First-principles data

Within HSE06, Ti4Ge3O in Cmmm, #65 is found to have a wavenumber of the lowest-lying optical phonon at the Brillouin zone centre (negative if imaginary) of -57.96 cm-1.